formula; symmetry; theory; result
TbLi₃P₂; P-3m1; DFT (r2SCAN); formation energy -1.2 eV per atom
Ba₃As₂P; P-62m; r²SCAN+rVV10; volume 35 Å³ per atom
Cr₃WV₂; Cmmm; DFT (r2SCAN); bulk modulus 133 GPa
LaNi4Rh; Cmmm; DFT (r2SCAN); "largest atomic moment 0.62 μB; magnetisation 0.29 T; size of the spin polarisation at Fermi level 51 %; lead of parallel spins over the best other order 7 meV per magnetic atom"